Simulation summary

Task: estimate the r2SCAN+rVV10 result for an isolated slab with 8 metal-atom layers built from bulk P42/nmc ZrO2 in the (100) orientation (orientation given for a 3.6 × 3.6 × 5.2 Å bulk cell, each surface with 1 NH in place of 1 O per 37 Å²) (remark: not checked against measurements; it may have no barrier to the lower form; only metastable).
Answer: cation interlayer relaxation Δd_1,2 vs. bulk (counted from the surface inward, top and bottom averaged) -15.9 %, cation interlayer relaxation Δd_2,3 vs. bulk (counted from the surface inward, top and bottom averaged) 5.6 %, cation interlayer relaxation Δd_3,4 vs. bulk (counted from the surface inward, top and bottom averaged) -0.1 % and cation interlayer relaxation Δd_4,5 vs. bulk (counted from the surface inward, top and bottom averaged) -0.4 %

Q: What does r2SCAN+rVV10 give for a self-supporting (011)-cut sheet of orthorhombic HfO2 (polar space group Pmn2_1, No. 31) made up of 5 layers of cations (indexed on a 3.4 × 5.1 × 3.8 Å cell, 1×2 cell, with 1 × (O²⁻ added on the positive face and O²⁻ taken off on the negative face) per 87 Å² cell) (remark: not checked against measurements; it may have no barrier to the lower form; only metastable)?
A: The (d_1,2 − d_bulk)/d_bulk for cation planes numbered from the +P face is -0.8 %, the (d_2,3 − d_bulk)/d_bulk for cation planes numbered from the +P face is -0.5 %, the (d_3,4 − d_bulk)/d_bulk for cation planes numbered from the +P face is 0.3 % and the (d_4,5 − d_bulk)/d_bulk for cation planes numbered from the +P face is -0.8 %.

Q: What does r2SCAN+rVV10 give for a free-standing (-101) slab of monoclinic (P21/c) Hf0.5Zr0.5O2 with 8 cation layers (alternating Hf/Zr layers, 1 substitution(s) of 2 Cl for one O per 35 Å² cell on each side) (remark: not checked against measurements)?
A: The cation interlayer relaxation Δd_1,2 vs. bulk (counted from the surface inward, top and bottom averaged) is -5.2 %, the cation interlayer relaxation Δd_2,3 vs. bulk (counted from the surface inward, top and bottom averaged) is 4.0 %, the cation interlayer relaxation Δd_3,4 vs. bulk (counted from the surface inward, top and bottom averaged) is 0.2 % and the cation interlayer relaxation Δd_4,5 vs. bulk (counted from the surface inward, top and bottom averaged) is 0.4 %.